[GGA-PBEsol] α-cristobalite SiO2(101) with 4.9 single silanols per nm², band of the bend of CH bonded to two C and Hf (the 6th highest in wavenumber of 6 such; 6 modes per cell) at the reacting site after the step O-H* + HfCp2Me2 → O-Hf(C5H5)2Me* + CH4, 1.6 nm² cell (remark: not checked against measurements; the product may have lower forms): surface-normal component of the infrared intensity per cell = 59 km/mol